Computed values

With rev-vdW-DF2, we obtain for ordered VS0.5Se1.5 (space group Pmn21) ((001) in-plane biaxial strain of -1.5%) (remark: doubtful: the average over energy may be far from the value at the Fermi level itself, and can even change the other way) a density of states within about 0.4 eV of the Fermi energy of 0.654 states/eV per atom.
Calculations on ordered HfSSe0.75Te0.25 (space group P3m1) with r2SCAN+rVV10 yield a density of states within about 0.4 eV of the Fermi energy of 0.186 states/eV per atom.
With M11-L, we obtain for C8Si7W (space group P3m1) a density of states within about 0.4 eV of the Fermi energy of 0.120 states/eV per atom.
Calculations on S2Se4V2W (space group P3m1) (ferromagnetic (11-20) planes stacked antiferromagnetically) with SCAN+rVV10 yield a density of states within about 0.4 eV of the Fermi energy of 0.311 states/eV per atom and a largest local magnetic moment (spin contribution) of 0.497 μB.
With PBEsol, we obtain for Al9Cu4Ni2 (space group P-3m1) (pressurized to 10 GPa) a density of states within about 0.4 eV of the Fermi energy of 0.220 states/eV per atom.
Calculations on Co3FeIn4Ti8 (space group P1) (pressurized to 4 GPa) with LDA yield a density of states within about 0.4 eV of the Fermi energy of 0.895 states/eV per atom.
Calculations on Mn3FePt2Ni6 (space group Pmm2) with HSE06 yield a density of states within about 0.4 eV of the Fermi energy of 0.287 states/eV per atom, a spin polarization near the Fermi level of -32.24 % and a largest local magnetic moment (spin contribution) of 4.023 μB.
With r2SCAN+rVV10, we obtain for Cu5Ru3Ta8 (space group P4mm) a density of states within about 0.4 eV of the Fermi energy of 0.488 states/eV per atom.